Computed values

r2SCAN+rVV10 predicts that Ca₂LiScTe₄ [No. 10] has a quadrupole coupling size (Sc) of 9.68 MHz and a highest NQR line (Sc) of 2.07 MHz.
r2SCAN+U gives BaFe₇MnO₂₄Sr₇ [No. 160] a quadrupole coupling size (Mn) of 1.22 MHz and a highest NQR line (Mn) of 0.366 MHz.
r²SCAN predicts that MgO₆RuYb₂ [No. 148] has a quadrupole coupling size (Ru) of 93.5 MHz, a highest NQR line (Ru) of 28.0 MHz, a field gradient Vzz (O) of 5.43 ×10²¹ V/m², a field gradient's asymmetry (O) of 0.35, a quadrupole coupling size (O) of 3.36 MHz and a highest NQR line (O) of 0.985 MHz.
r²SCAN predicts that Ag₃Ca₂Ga₄Mg [No. 115] has a quadrupole coupling size (Mg) of 2.85 MHz and a highest NQR line (Mg) of 0.855 MHz.
r²SCAN gives InNi₂Sc [No. 194] a quadrupole coupling size (Ni) of 4.26 MHz, a highest NQR line (Ni) of 2.13 MHz, a field gradient Vzz (In) of -10.4 ×10²¹ V/m², a field gradient's asymmetry (In) of 0.00, a quadrupole coupling size (In) of 194 MHz and a highest NQR line (In) of 32.3 MHz.
r2SCAN+rVV10 predicts that Br₂HfI₄Tl₂ [No. 12] has a quadrupole coupling size (Br) of 77.1 MHz and a highest NQR line (Br) of 38.6 MHz.
r²SCAN gives BaBr2·2H2O [C2/c] a quadrupole coupling size (O) of 8.45 MHz, a highest NQR line (O) of 2.31 MHz, a field gradient Vzz (Br) of -1.07 ×10²¹ V/m², a field gradient's asymmetry (Br) of 0.20, a quadrupole coupling size (Br) of 8.00 MHz and a highest NQR line (Br) of 4.03 MHz.
r2SCAN+rVV10 predicts that cesium tetrabromopalladate(II) (Cs₂PdBr₄) [No. 123] has a quadrupole coupling size (Br) of 280 MHz and a highest NQR line (Br) of 141 MHz.
r²SCAN gives AuCaCuSr [No. 38] a quadrupole coupling size (Ca) of 0.891 MHz, a highest NQR line (Ca) of 0.190 MHz, a field gradient Vzz (Cu) of -3.87 ×10²¹ V/m², a field gradient's asymmetry (Cu) of 0.25, a quadrupole coupling size (Cu) of 20.6 MHz and a highest NQR line (Cu) of 10.4 MHz.
r²SCAN gives InIrTi [No. 12] a quadrupole coupling size (In) of 229 MHz and a highest NQR line (In) of 37.9 MHz.
r²SCAN predicts that MgS₅Sr₂Zr [No. 36] has a quadrupole coupling size (Zr) of 25.7 MHz and a highest NQR line (Zr) of 7.28 MHz.
r2SCAN+rVV10 gives MnInAlSe4 [I-4] a quadrupole coupling size (In) of 9.27 MHz, a highest NQR line (In) of 1.54 MHz, a field gradient Vzz (Al) of 0.53 ×10²¹ V/m², a field gradient's asymmetry (Al) of 0.00, a quadrupole coupling size (Al) of 1.89 MHz and a highest NQR line (Al) of 0.567 MHz.